{"compound": "orthorhombic intermetallic Nd₂Pt₃Sn₅", "space_group": "Cmc2₁, #36", "method": "anisotropic Eliashberg theory in r2SCAN", "Tc within anisotropic Migdal-Eliashberg theory at the r2SCAN level [K]": 0.2}
{"compound": "tetragonal hafnium zirconium carbide (Hf₄ZrC₅)", "space_group": "I4/m, #87", "method": "anisotropic Eliashberg theory in r2SCAN", "Tc within anisotropic Migdal-Eliashberg theory at the r2SCAN level [K]": 0.0}